LuFe2 (space group P63/mmc), (10-10) surface
functional: DFT (r2SCAN)
adsorption energy E_ads of O at the r2SCAN level: -3.021 eV

orthorhombic Hf3Ni4Ge4 (space group Immm), (121)-oriented surface
functional: DFT (r2SCAN)
remark: on (121), next to Hf and Ni
r2SCAN final-state (FS) energy of NH3 split into neighbouring adsorbates: -2.03 eV

tetragonal Ag6TlTe2 (space group P4/mmm)
functional: DFT (r2SCAN)
shear modulus: 9 GPa
Young modulus: 26 GPa

hexagonal Dy2MnIr3 (space group P6_3/mmc), (0001)-oriented surface
functional: DFT (r2SCAN)
surface formation energy: 1.9 J/m^2

tetragonal K4U3O10 (space group I4/mmm)
functional: DFT (r2SCAN)
Li intercalation capacity: 26 mAh/g

MgSnP2 (space group I-42d)
functional: hybrid DFT (HSE06)
calculated E_g^dir: 2.14 eV
calculated band gap including spin-orbit coupling: 2.13 eV

monoclinic tantalum oxynitride (space group C2/m), As_i center
functional: r²SCAN, against HSE06's band edges
donor level below the CBM: 0.54 eV
acceptor ionization energy: 2.83 eV
deepest defect energy level (above the VBM or below the CBM, whichever is closer): 1.12 eV

monoclinic Cu12AuO4(PO4)3 (space group Cm)
functional: DFT (r2SCAN)
average volume per atom: 12 Å^3/atom

orthorhombic La2IrGa (space group Amm2)
functional: r²SCAN+rVV10
average volume per atom: 25 Å^3/atom

monoclinic InTaO3 (space group C2/m)
functional: DFT (r2SCAN)
electron effective mass: 0.65 m_0

tetragonal MoCrB2 (space group I4_1md)
functional: DFT (r2SCAN)
shear modulus: 208 GPa
Young modulus: 494 GPa

trigonal Bi4GeS7 (space group P-3m1), Na_Ge center
functional: the study of a defect in DD-RSH-CAM (with r²SCAN+rVV10's lattice and size correction)
E_A − E_VBM of the defect (DD-RSH-CAM): 0.53 eV
deepest defect level from the nearest band edge (DD-RSH-CAM): 0.51 eV

PbBi4S7 (space group Cm)
functional: DFT (r2SCAN)
high-frequency dielectric constant ε_∞ (r2SCAN): 12.57

low-temperature monoclinic BaBiO3 (space group P21/c)
functional: hybrid DFT (HSE06)
calculated bandgap energy: 0.9 eV

tetragonal KNi2Ge2 (space group I4/mmm)
functional: DFT (r2SCAN)
E_f: -0.2 eV/atom

tetragonal MoFe31Pd32 (space group I4/mmm)
functional: DFT (r2SCAN)
average volume per atom: 14 Å^3/atom